Calculated properties

formula; case; functional; remark; energy of substitutional Zn above the most favourable Zn configuration there [eV]; excess energy of the Zn_Cu–V_Cu defect complex over the most favorable Zn state there [eV]; interstitial or interstitialcy Zn defect energy, with the most stable Zn state there as zero [eV]
Zn diffusion along the coincidence interface of Cu(111) with O-terminated α-quartz SiO2(0001); matched at 4:1 surface cells, rotated by 0°, SiO2 strained by 2.8% and 2.8%; RPBE; "the same calculation in r2SCAN missed its lab check; an idealized interface"; 0.00; 0.06; 0.30